First-principles data

Task: estimate the r2SCAN+rVV10 result for the β-Ba2TiO4(10-1)/cubic GaN(110) interface.
Answer: work of separation 1.48 J/m², shortest distance across 1.90 Å and interface dipole -2.48 eV

Q: What does r2SCAN+rVV10 give for I-42d CuInS2(110) on F-43m AlAs(110)?
A: The work of separation is 1.64 J/m², the shortest distance across is 2.30 Å and the interface dipole is -0.01 eV.

Q: What does r2SCAN+rVV10 give for the chalcopyrite ZnSnSb2(100)/cubic CdSe(100) interface, fit 3?
A: The work of separation is 1.06 J/m², the shortest distance across is 2.50 Å and the interface dipole is -0.07 eV.

Task: estimate the r2SCAN+rVV10 result for Pbcn MgNb2O6(100) on C2/c Ta2O5(100).
Answer: work of separation 1.64 J/m², shortest distance across 2.04 Å and interface dipole -2.21 eV

Task: estimate the r2SCAN+rVV10 result for the cubic YPt3(110)/orthorhombic AlInN2(100) [wurtzite (11-20)] interface (remark: this method failed a lab check: work of separation).
Answer: work of separation 2.63 J/m²

Q: What does r2SCAN+rVV10 give for F-43m LiAlSi(110) on I-42d CuGaS2(110)?
A: The work of separation is 1.08 J/m², the shortest distance across is 2.26 Å and the interface dipole is -0.97 eV.

Q: What does r2SCAN+rVV10 give for P63/mcm Nb5N6(10-10) on P42/nmc ZrO2(001) (remark: this method failed a lab check: work of separation)?
A: The work of separation is 2.60 J/m².

Q: What does r2SCAN+rVV10 give for the tetragonal KAgO(110)/orthorhombic La3TaO7(110) interface?
A: The work of separation is 0.86 J/m², the shortest distance across is 2.42 Å and the interface dipole is -0.72 eV.

Task: estimate the r2SCAN+rVV10 result for the hexagonal Ti3Se4(10-10)/C15 YNi2(110) interface.
Answer: work of separation 2.13 J/m², shortest distance across 2.29 Å and contact potential 0.69 eV

Q: What does r2SCAN+rVV10 give for the trigonal Sb2Te(0001)/cubic RuAl(110) interface?
A: The work of separation is 1.75 J/m², the shortest distance across is 2.57 Å and the contact potential is -0.65 eV.

Q: What does r2SCAN+rVV10 give for Cu3Au(111) on RhSi(110)?
A: The work of separation is 2.71 J/m², the work of adhesion (at most twice the metal's surface energy) is 2.71 J/m², the contact angle is 48 degrees and the spacing is 1.63 Å.

Task: estimate the r2SCAN+rVV10 result for the orthorhombic ScAlN2(100) [wurtzite (11-20)]/rhombohedral NiCl2(0001) interface.
Answer: work of separation 0.54 J/m², shortest distance across 2.74 Å and interface dipole -1.67 eV

Q: What does r2SCAN+rVV10 give for the tetragonal BaNb4O6(001)/fcc Pb(111) interface?
A: The work of separation is 0.84 J/m², the shortest distance across is 3.05 Å and the contact potential is -0.39 eV.

Q: What does r2SCAN+rVV10 give for the NaTl-type LiGa(111)/hexagonal Co(0001) interface?
A: The work of separation is 1.98 J/m², the shortest distance across is 2.45 Å and the contact potential is -2.07 eV.

Q: What does r2SCAN+rVV10 give for the hexagonal WS2(0001)/monoclinic ZrO2(110) interface?
A: The work of separation is 0.49 J/m², the shortest distance across is 2.83 Å and the interface dipole is -0.20 eV.

Q: What does r2SCAN+rVV10 give for the tetragonal BaHfN2(001)/cubic CdTe(100) interface?
A: The work of separation is 0.82 J/m², the shortest distance across is 2.16 Å and the interface dipole is -2.38 eV.

Q: What does r2SCAN+rVV10 give for P6/mmm LaZn5(0001) on Fm-3m ZrO2(111) (remark: this method failed a lab check: work of separation)?
A: The work of separation is 0.86 J/m².

Q: What does r2SCAN+rVV10 give for Pd(111) on CaF2(111) (remark: this method failed a lab check: a work of adhesion's change between two substrates)?
A: The work of separation is 0.56 J/m², the work of adhesion (at most twice the metal's surface energy) is 0.56 J/m² and the contact angle is 135 degrees.

Q: What does r2SCAN+rVV10 give for the hexagonal CaTa4O11(11-20)/tetragonal Ga2AsP(100) [zincblende (110)] interface?
A: The work of separation is 0.82 J/m², the shortest distance across is 1.93 Å and the interface dipole is -0.64 eV.

Q: What does r2SCAN+rVV10 give for the rhombohedral BaTiO3(11-20)/hexagonal CuScO2(11-22) interface?
A: The work of separation is 1.76 J/m² and the shortest distance across is 1.88 Å.

Task: estimate the r2SCAN+rVV10 result for Ce(111) on TiB(101).
Answer: work of separation 3.57 J/m², work of adhesion (at most twice the metal's surface energy) 2.87 J/m², contact angle 0 degrees and spacing 1.78 Å

Q: What does r2SCAN+rVV10 give for the fcc Pt(111)/rhombohedral KNdTe2(10-14) interface (remark: this method failed a lab check: work of separation)?
A: The work of separation is 1.69 J/m².

Task: estimate the r2SCAN+rVV10 result for the rhombohedral AlF3(10-11)/trigonal Er2O2Se(0001) interface.
Answer: work of separation 1.39 J/m², shortest distance across 1.73 Å and interface dipole 3.19 eV

Task: estimate the r2SCAN+rVV10 result for the tetragonal SnO2(100)/cubic La2O3(110) interface.
Answer: work of separation 0.82 J/m², shortest distance across 1.95 Å and interface dipole 1.94 eV